Simulation summary

Rb2NiO3 [Cmcm]
functional: r²SCAN
bulk modulus K: 37 GPa

L12 HfPt3 [Pm-3m]
functional: r²SCAN
heat of formation: -1.1 eV/atom
observed: HfPt3 (P63/mmc): formation enthalpy = -513 kJ/mol (298 K)